1. tetragonal Sr2Pt4AgSb3 [P-4m2, #115], -1.5% [001] uniaxial strain: r²SCAN mean atomic volume 23 Å3/atom